Task: estimate the r²SCAN+U shifted to the HSE06 gap result for marsturite (NaCaMn<sub>3</sub>Si<sub>5</sub>O<sub>14</sub>(OH)).
Answer: refractive index in the long-wavelength limit 1.68, electronic part of the relative permittivity (ε<sub>el</sub>) 2.82, real refractive index (589 nm) 1.69, birefringence Δn at long wavelengths 0.018, double refraction for 589 nm light 0.019 and Abbe number 62
Measurements on it find a refractive index of 1.686 (marsturite, at 589 nm, least principal value).

Task: estimate the r²SCAN+rVV10 shifted to the HSE06 gap result for Tl2SrTe2 [R-3m].
Answer: refractive index in the long-wavelength limit 3.00, electronic part of the relative permittivity (ε<sub>el</sub>) 9.00, real refractive index (589 nm) 3.55, birefringence Δn at long wavelengths 0.099, double refraction for 589 nm light 0.148 and absorption threshold for vertical transitions at α = 1 μm⁻¹ 2.39 eV

Q: What does r²SCAN+U shifted to the HSE06 gap give for β-CsCoO<sub>2</sub>?
A: The refractive index in the long-wavelength limit is 1.96, the electronic part of the relative permittivity (ε<sub>el</sub>) is 3.85, the real refractive index (589 nm) is 2.07, the birefringence Δn at long wavelengths is 0.204, the double refraction for 589 nm light is 0.296 and the Abbe number is 9.2.

Task: estimate the r²SCAN shifted to the HSE06 gap result for Gd<sub>3</sub>MnGaS<sub>7</sub> [P6<sub>3</sub>].
Answer: refractive index in the long-wavelength limit 2.52, electronic part of the relative permittivity (ε<sub>el</sub>) 6.38, real refractive index (589 nm) 2.67, birefringence Δn at long wavelengths 0.038, double refraction for 589 nm light 0.056 and Abbe number 12

Task: estimate the r²SCAN+rVV10 shifted to the HSE06 gap result for LaAgTe2 [Amm2].
Answer: refractive index in the long-wavelength limit 3.17, electronic part of the relative permittivity (ε<sub>el</sub>) 10.0, real refractive index (589 nm) 3.55, birefringence Δn at long wavelengths 0.133, double refraction for 589 nm light 0.216 and absorption threshold for vertical transitions at α = 1 μm⁻¹ 1.19 eV

Q: What does r²SCAN+U+rVV10 shifted to the HSE06 gap give for CrP<sub>5</sub>O<sub>15</sub> [Pc]?
A: The refractive index in the long-wavelength limit is 1.73, the electronic part of the relative permittivity (ε<sub>el</sub>) is 3.01, the real refractive index (589 nm) is 1.58, the birefringence Δn at long wavelengths is 0.181, the double refraction for 589 nm light is 0.355 and the absorption threshold for vertical transitions at α = 1 μm⁻¹ is 1.68 eV.

Task: estimate the r²SCAN+rVV10 shifted to the HSE06 gap result for Ca<sub>6</sub>As<sub>2</sub>PN [P2<sub>1</sub>/c].
Answer: refractive index in the long-wavelength limit 2.71, electronic part of the relative permittivity (ε<sub>el</sub>) 7.36, real refractive index (589 nm) 3.29, birefringence Δn at long wavelengths 0.068, double refraction for 589 nm light 0.209 and absorption threshold for vertical transitions at α = 1 μm⁻¹ 2.04 eV

Q: What does r²SCAN shifted to the HSE06 gap give for Sr<sub>3</sub>HoRhO<sub>6</sub> [R-3c]?
A: The refractive index in the long-wavelength limit is 2.03, the electronic part of the relative permittivity (ε<sub>el</sub>) is 4.13, the real refractive index (589 nm) is 2.08, the birefringence Δn at long wavelengths is 0.113, the double refraction for 589 nm light is 0.126 and the Abbe number is 30.

Task: estimate the r²SCAN shifted to the HSE06 gap result for SrCaZnP2 [Cmc21].
Answer: refractive index in the long-wavelength limit 2.83, electronic part of the relative permittivity (ε<sub>el</sub>) 8.04, real refractive index (589 nm) 3.42, birefringence Δn at long wavelengths 0.095, double refraction for 589 nm light 0.032 and absorption threshold for vertical transitions at α = 1 μm⁻¹ 1.90 eV

Task: estimate the r²SCAN shifted to the HSE06 gap result for AgHg<sub>2</sub>PdF<sub>8</sub> [P2/m].
Answer: refractive index in the long-wavelength limit 1.91, electronic part of the relative permittivity (ε<sub>el</sub>) 3.65, real refractive index (589 nm) 2.24, birefringence Δn at long wavelengths 0.169, double refraction for 589 nm light 0.309 and absorption threshold for vertical transitions at α = 1 μm⁻¹ 1.92 eV

Q: What does r²SCAN+rVV10 shifted to the HSE06 gap give for CsRb<sub>2</sub>BP<sub>2</sub> [C2/c]?
A: The refractive index in the long-wavelength limit is 2.16, the electronic part of the relative permittivity (ε<sub>el</sub>) is 4.65, the real refractive index (589 nm) is 2.39, the birefringence Δn at long wavelengths is 0.558, the double refraction for 589 nm light is 0.880 and the absorption threshold for vertical transitions at α = 1 μm⁻¹ is 2.77 eV.

Task: estimate the r²SCAN+rVV10 shifted to the HSE06 gap result for Ba<sub>8</sub>Bi<sub>4</sub>H<sub>2</sub>O [I4/mmm].
Answer: refractive index in the long-wavelength limit 2.99, electronic part of the relative permittivity (ε<sub>el</sub>) 8.92, real refractive index (589 nm) 3.76, birefringence Δn at long wavelengths 0.064, double refraction for 589 nm light 0.458 and absorption threshold for vertical transitions at α = 1 μm⁻¹ 1.08 eV

Q: What does r²SCAN shifted to the HSE06 gap give for Ga<sub>3</sub>O<sub>3</sub>(AsO<sub>4</sub>) [R3m]?
A: The refractive index in the long-wavelength limit is 1.80, the electronic part of the relative permittivity (ε<sub>el</sub>) is 3.23, the real refractive index (589 nm) is 1.82, the birefringence Δn at long wavelengths is 0.019, the double refraction for 589 nm light is 0.021 and the Abbe number is 46.

Q: What does r²SCAN+rVV10 shifted to the HSE06 gap give for C<sub>26</sub>H<sub>30</sub>O<sub>10</sub> [P-1]?
A: The refractive index in the long-wavelength limit is 1.75, the electronic part of the relative permittivity (ε<sub>el</sub>) is 3.07, the real refractive index (589 nm) is 1.82, the birefringence Δn at long wavelengths is 0.383, the double refraction for 589 nm light is 0.506 and the Abbe number is 12.

Task: estimate the r²SCAN shifted to the HSE06 gap result for RuO<sub>2</sub>F [Pnna].
Answer: refractive index in the long-wavelength limit 2.60, electronic part of the relative permittivity (ε<sub>el</sub>) 6.74, real refractive index (589 nm) 3.18, birefringence Δn at long wavelengths 1.178, double refraction for 589 nm light 2.039 and absorption threshold for vertical transitions at α = 1 μm⁻¹ 2.48 eV

Task: estimate the r²SCAN+rVV10 shifted to the HSE06 gap result for CsCuNpSe<sub>3</sub> [Cmcm].
Answer: refractive index in the long-wavelength limit 2.50, electronic part of the relative permittivity (ε<sub>el</sub>) 6.23, real refractive index (589 nm) 2.94, birefringence Δn at long wavelengths 0.339, double refraction for 589 nm light 0.683 and absorption threshold for vertical transitions at α = 1 μm⁻¹ 2.16 eV

Q: What does r²SCAN shifted to the HSE06 gap give for 2H-LiTaS2 [P63/mmc]?
A: The refractive index in the long-wavelength limit is 3.23, the electronic part of the relative permittivity (ε<sub>el</sub>) is 10.4, the real refractive index (589 nm) is 4.19, the birefringence Δn at long wavelengths is 0.696, the double refraction for 589 nm light is 1.696 and the absorption threshold for vertical transitions at α = 1 μm⁻¹ is 2.15 eV.

Q: What does r²SCAN+rVV10 shifted to the HSE06 gap give for PrAl3Br12 [P3121]?
A: The refractive index in the long-wavelength limit is 1.76, the electronic part of the relative permittivity (ε<sub>el</sub>) is 3.11, the real refractive index (589 nm) is 1.80, the birefringence Δn at long wavelengths is 0.001, the double refraction for 589 nm light is 0.002 and the Abbe number is 32.

Q: What does r²SCAN shifted to the HSE06 gap with spin–orbit coupling give for Ag<sub>2</sub>Bi<sub>2</sub>O<sub>2</sub>SeS [P4mm]?
A: The refractive index in the long-wavelength limit is 3.25, the electronic part of the relative permittivity (ε<sub>el</sub>) is 10.6, the real refractive index (589 nm) is 4.01, the birefringence Δn at long wavelengths is 0.157, the double refraction for 589 nm light is 0.080 and the absorption threshold for vertical transitions at α = 1 μm⁻¹ is 1.36 eV.

Q: What does r²SCAN+U shifted to the HSE06 gap give for RbCr(CO<sub>3</sub>)<sub>2</sub> [R-3]?
A: The refractive index in the long-wavelength limit is 1.70, the electronic part of the relative permittivity (ε<sub>el</sub>) is 2.90, the real refractive index (589 nm) is 1.73, the birefringence Δn at long wavelengths is 0.211, the double refraction for 589 nm light is 0.229 and the Abbe number is 35.

Q: What does r²SCAN shifted to the HSE06 gap give for ScF<sub>3</sub> [R-3c]?
A: The refractive index in the long-wavelength limit is 1.42, the electronic part of the relative permittivity (ε<sub>el</sub>) is 2.03, the real refractive index (589 nm) is 1.43, the birefringence Δn at long wavelengths is 0.000, the double refraction for 589 nm light is 0.000 and the Abbe number is 76.
In experiments on ScF3 (Pm-3m), the refractive index is 1.401 (at 589 nm).

Task: estimate the r²SCAN+rVV10 shifted to the HSE06 gap result for NaOsH<sub>2</sub>Cl<sub>8</sub> [C2/m].
Answer: refractive index in the long-wavelength limit 1.99, electronic part of the relative permittivity (ε<sub>el</sub>) 3.97, real refractive index (589 nm) 2.26, birefringence Δn at long wavelengths 0.066, double refraction for 589 nm light 0.297 and absorption threshold for vertical transitions at α = 1 μm⁻¹ 2.32 eV

Q: What does r²SCAN+rVV10 shifted to the HSE06 gap give for Pu2Cl8F [P-1]?
A: The refractive index in the long-wavelength limit is 2.16, the electronic part of the relative permittivity (ε<sub>el</sub>) is 4.65, the real refractive index (589 nm) is 2.55, the birefringence Δn at long wavelengths is 0.400, the double refraction for 589 nm light is 0.819 and the absorption threshold for vertical transitions at α = 1 μm⁻¹ is 1.95 eV.

Task: estimate the r²SCAN shifted to the HSE06 gap result for PmHoO<sub>2</sub>Te [P2<sub>1</sub>/m].
Answer: refractive index in the long-wavelength limit 2.37, electronic part of the relative permittivity (ε<sub>el</sub>) 5.61, real refractive index (589 nm) 2.50, birefringence Δn at long wavelengths 0.131, double refraction for 589 nm light 0.178 and absorption threshold for vertical transitions at α = 1 μm⁻¹ 3.22 eV

Q: What does r²SCAN+rVV10 shifted to the HSE06 gap give for Fr<sub>4</sub>HgBi<sub>2</sub> [R-3m]?
A: The refractive index in the long-wavelength limit is 2.65, the electronic part of the relative permittivity (ε<sub>el</sub>) is 7.02, the real refractive index (589 nm) is 3.61, the birefringence Δn at long wavelengths is 0.583, the double refraction for 589 nm light is 1.980 and the absorption threshold for vertical transitions at α = 1 μm⁻¹ is 1.46 eV.

Q: What does r²SCAN+rVV10 shifted to the HSE06 gap give for K2TcBr4Cl2 [C2/m]?
A: The refractive index in the long-wavelength limit is 2.02, the electronic part of the relative permittivity (ε<sub>el</sub>) is 4.09, the real refractive index (589 nm) is 2.16, the birefringence Δn at long wavelengths is 0.100, the double refraction for 589 nm light is 0.150 and the Abbe number is 7.9.

Q: What does r²SCAN+rVV10 shifted to the HSE06 gap give for C2H6ONCl [P21/m]?
A: The refractive index in the long-wavelength limit is 1.62, the electronic part of the relative permittivity (ε<sub>el</sub>) is 2.62, the real refractive index (589 nm) is 1.64, the birefringence Δn at long wavelengths is 0.202, the double refraction for 589 nm light is 0.214 and the Abbe number is 48.

Q: What does r²SCAN shifted to the HSE06 gap give for LiYbAlCl<sub>6</sub> [P-31c]?
A: The refractive index in the long-wavelength limit is 1.74, the electronic part of the relative permittivity (ε<sub>el</sub>) is 3.04, the real refractive index (589 nm) is 1.78, the birefringence Δn at long wavelengths is 0.003, the double refraction for 589 nm light is 0.006 and the Abbe number is 23.

Q: What does r²SCAN shifted to the HSE06 gap give for Na<sub>2</sub>NiS<sub>2</sub> [Cmc2<sub>1</sub>]?
A: The refractive index in the long-wavelength limit is 2.26, the electronic part of the relative permittivity (ε<sub>el</sub>) is 5.12, the real refractive index (589 nm) is 2.42, the birefringence Δn at long wavelengths is 0.467, the double refraction for 589 nm light is 0.583 and the absorption threshold for vertical transitions at α = 1 μm⁻¹ is 2.96 eV.

Task: estimate the r²SCAN+rVV10 shifted to the HSE06 gap result for Ba<sub>3</sub>TiS<sub>5</sub> [I4/mcm].
Answer: refractive index in the long-wavelength limit 2.38, electronic part of the relative permittivity (ε<sub>el</sub>) 5.65, real refractive index (589 nm) 2.58, birefringence Δn at long wavelengths 0.045, double refraction for 589 nm light 0.089 and absorption threshold for vertical transitions at α = 1 μm⁻¹ 2.69 eV

Q: What does r²SCAN+rVV10 shifted to the HSE06 gap give for MgScInI<sub>6</sub> [P312]?
A: The refractive index in the long-wavelength limit is 2.22, the electronic part of the relative permittivity (ε<sub>el</sub>) is 4.94, the real refractive index (589 nm) is 2.41, the birefringence Δn at long wavelengths is 0.013, the double refraction for 589 nm light is 0.037 and the absorption threshold for vertical transitions at α = 1 μm⁻¹ is 2.56 eV.

Q: What does r²SCAN+rVV10 shifted to the HSE06 gap give for AgHgSI [P2<sub>1</sub>2<sub>1</sub>2<sub>1</sub>]?
A: The refractive index in the long-wavelength limit is 2.40, the electronic part of the relative permittivity (ε<sub>el</sub>) is 5.76, the real refractive index (589 nm) is 2.57, the birefringence Δn at long wavelengths is 0.196, the double refraction for 589 nm light is 0.233 and the absorption threshold for vertical transitions at α = 1 μm⁻¹ is 2.61 eV.